First-principles data

Formula & Space group & Case & Functional & Remark & Result \\
\hline
tetragonal Ti2CN & #141 & Si-for-N substitution, chemically ordered alloy & optB86b-vdW on r2SCAN geometries & not checked against measurements & dissolution energy of Si with bulk Si and N2 as reference states 6.12 eV \\
an extra Ru atom in amorphous SiO2 with one OH group to six Si & - & charge 0, mean over cells' lowest sites & PBEsol on r2SCAN geometries & not checked against measurements; the glass is a bond-switching model; this method may prefer other sites & E_sol (ref. bulk Ru) 4.89 eV; solution energy relative to an isolated Ru atom -2.88 eV \\
an extra Al atom in amorphous Na2Si2O5 & - & charge +3, Fermi level at mid-gap, mean over cells' lowest sites & DD-PBE0 on r2SCAN geometries & not checked against measurements; a learned potential made the glass & solution energy relative to an isolated Al atom -9.02 eV \\
tetragonal intermetallic TiAl3 & #139 & C at a vacancy trap on the Ti sublattice, C coordinated by 4 Al and 1 Ti, vacancy formation energy included, C from CH4 releasing H2, removed Ti referenced to elemental Ti & DFT (r2SCAN) & not checked against measurements; a site further from the vacancy may bind it more & dissolution energy neglecting zero-point vibrations 4.80 eV; ZPE-corrected solution energy 4.24 eV \\
organosilicate glass (SiCOH) with CH3/Si = 2/3 (Si27C18O45H54 model) & - & one triplet O2 molecule, lowest-energy site in one cell, centered 2.82 Å from the nearest atom of the pristine glass, shortest contact O–H 2.61 Å & r2SCAN on r2SCAN+rVV10 geometries & not checked against measurements; the glass is a bond-switching model; the search can miss sites where the gas takes an electron or reacts & E_sol (vs. free gas, < 0 if bound) -0.09 eV \\
hexagonal tantalum nitride (TaN) & #187 & Ag-for-N substitution, chemical potentials bounded by the elemental phases or spontaneous vacancy formation, competing compounds not considered & DFT (r2SCAN) & not checked against measurements; may not be converged with the cell's size & solution energy of Ag under Ta-rich conditions, relative to bulk Ag 10.23 eV; solution energy of Ag under N-rich conditions, relative to bulk Ag 12.88 eV \\
additional molybdenum atom in the amorphous AlN matrix & - & charge state +4, EF at midgap, averaged over the lowest-energy site of each cell & HSE06 on r2SCAN geometries & not checked against measurements; a learned potential made the glass & solution energy relative to an isolated Mo atom -0.69 eV \\
tetragonal intermetallic CuAl2 & #140 & Ir-for-Cu substitution, chemical potentials bounded by the elemental phases or spontaneous vacancy formation, competing compounds not considered & RPBE on r2SCAN geometries & not checked against measurements & solution energy of Ir under Cu-rich conditions, relative to bulk Ir -1.55 eV; solution energy of Ir under Al-rich conditions, relative to bulk Ir -2.01 eV \\
a-SiC:H with 42 at.% H (modeled as Si40C44H60) & - & one NH3 molecule, lowest-energy site in one cell, centered 1.76 Å from the nearest atom of the pristine glass, shortest H–H contact 1.82 Å & r2SCAN on r2SCAN+rVV10 geometries & not checked against measurements; the glass is a bond-switching model & E_sol (vs. free gas, < 0 if bound) -0.14 eV \\
MoC & P-6m2 & Ru on C's site, rich limits set by the pure elements or spontaneous vacancies, ignoring other compounds & PBEsol on r2SCAN geometries & not checked against measurements; may not be converged with the cell's size & solution energy of Ru under Mo-rich conditions, relative to bulk Ru 6.66 eV; solution energy of Ru under C-rich conditions, relative to bulk Ru 7.11 eV \\
Ti2AlC & P63/mmc & O trapped at a vacancy of C, O next to 6 Ti, including the vacancy's formation, O taken from O2 gas, removed C referred to the pure element & DFT (r2SCAN) & not checked against measurements & dissolution energy neglecting zero-point vibrations -3.63 eV; ZPE-corrected solution energy -3.59 eV \\
amorphous SiBCN network in which 8% of the atoms are hydrogen (simulation cell Si28B24N54C8H10) & - & one CO2 molecule, lowest-energy site in one cell, centered 2.78 Å from the nearest atom of the pristine glass, shortest contact O–H 2.41 Å & r2SCAN+rVV10 & not checked against measurements; the glass is a bond-switching model; for the intact gas, which may also react with the glass & E_sol (vs. free gas, < 0 if bound) -0.56 eV; zero-point energy correction to the solution energy 0.01 eV \\
fluorosilicate glass (SiOF) with 7% F (modelled as Si36F8O68) & - & one N2 molecule, at one cell's lowest site, centred 3.06 Å from the nearest atom of the undisturbed glass, closest contact N to F 3.04 Å & rev-vdW-DF2 on r2SCAN+rVV10 geometries & not checked against measurements; the glass is a bond-switching model & E_sol (vs. free gas, < 0 if bound) -0.25 eV \\
hexagonal niobium nitride (NbN) & #187 & Si-for-Nb substitution, chemical potentials bounded by the elemental phases or spontaneous vacancy formation, competing compounds not considered & RPBE on r2SCAN geometries & not checked against measurements & solution energy of Si under Nb-rich conditions, relative to bulk Si 3.88 eV; solution energy of Si under N-rich conditions, relative to bulk Si 1.97 eV \\
additional ruthenium atom in the amorphous LaAlO3 matrix & - & charge state +4, EF at midgap, averaged over the lowest-energy site of each cell & DFT (r2SCAN) & not checked against measurements; a learned potential made the glass & E_sol (ref. bulk Ru) 4.45 eV; solution energy relative to an isolated Ru atom -1.83 eV \\
cubic tantalum carbide (TaC) & #225 & Ru-for-Ta substitution & RPBE on r2SCAN geometries & not checked against measurements & solution energy of Ru relative to bulk Ru and bulk Ta 3.11 eV \\
orthorhombic nickel silicide (NiSi) & #62 & Al-for-Si substitution & optB86b-vdW on r2SCAN geometries & not checked against measurements & solution energy of Al relative to bulk Al and bulk Si -0.18 eV \\
TiO2 (amorphous) & - & one H2 molecule, lowest-energy site in one cell, centered 2.29 Å from the nearest atom of the pristine glass, shortest contact H–O 2.23 Å & r2SCAN on r2SCAN+rVV10 geometries & not checked against measurements; a learned potential made the glass & E_sol (vs. free gas, < 0 if bound) 0.30 eV \\
hexagonal Ru & #194 & vacancy-trapped carbon, relative to the vacancy-free host, C adjacent to 5 Ru, CH4 as C source and H2 as by-product & RPBE on rescaled r2SCAN geometries & not checked against measurements & dissolution energy neglecting zero-point vibrations 4.69 eV; heat of solution with the ZPE correction calculated in r2SCAN 4.15 eV \\
additional rhodium atom in the amorphous Si3N4 matrix & - & charge state +3, EF at midgap, averaged over the lowest-energy site of each cell & r2SCAN+rVV10 on r2SCAN geometries & not checked against measurements; a learned potential made the glass; charge or spin leaves the guest in some cells; the guest binds to a flaw of the glass in some cells & E_sol (ref. bulk Rh) 5.44 eV; solution energy relative to an isolated Rh atom -0.35 eV \\
organosilicate glass (SiCOH) with one methyl group to each Si (modelled as Si22C22O33H66) & - & one NH3 molecule, at one cell's lowest site, centred 2.28 Å from the nearest atom of the undisturbed glass, closest contact H to H 2.31 Å & PBE0-D3(BJ) on r2SCAN+rVV10 geometries & not checked against measurements; the glass is a bond-switching model & E_sol (vs. free gas, < 0 if bound) -0.39 eV \\
Ga2O3 (amorphous) & - & one H2O molecule, lowest-energy site in one cell, centered 2.59 Å from the nearest atom of the pristine glass, shortest contact H–O 1.43 Å & r2SCAN on r2SCAN+rVV10 geometries & not checked against measurements; a learned potential made the glass; bonds of the glass change; for the intact gas, which may also react with the glass & E_sol (vs. free gas, < 0 if bound) -0.76 eV \\
cubic Mo & #229 & S in an interstitial position, lowest-energy site, S coordinated by 6 Mo, relative to gas-phase S2 & DFT (r2SCAN) & not checked against measurements & dissolution energy neglecting zero-point vibrations 3.35 eV; ZPE-corrected solution energy 3.41 eV \\
hexagonal titanium boride (TiB2) & #191 & Si-for-Ti substitution, chemical potentials bounded by the elemental phases or spontaneous vacancy formation, competing compounds not considered & PBEsol on r2SCAN geometries & not checked against measurements; may not be converged with the cell's size & solution energy of Si under Ti-rich conditions, relative to bulk Si 5.86 eV; solution energy of Si under B-rich conditions, relative to bulk Si 2.47 eV \\